Simulation summary

Q: What does SG4 give for Al6 As1 N5 (space group P31m, #157)?
A: The absorption edge at α = 10 μm⁻¹ is 3.719 eV, the R(589 nm) is 20.86 %, the n at 589 nm is 2.682, the 589 nm extinction coefficient is 0.000, the n at 193 nm is 2.778 and the 193 nm extinction coefficient is 1.753.

Task: estimate the DFT-HSE06 result for the (11-20) face of Ir1 K1 S2 (space group R-3m, #166) (9.3 Å film).
Answer: ionization potential 4.0 eV

Q: What does MACE-MPA-0 (machine-learned potential) give for P substituting for C in Y5C (space group R-3m) (1 in 4)?
A: The substitutional energy is -1.6 eV.

Task: estimate the DFT-r2SCAN result for V substituting for W in Hf2Ta2WC5 (space group R-3m) (1 in 4).
Answer: substitutional energy -1.5 eV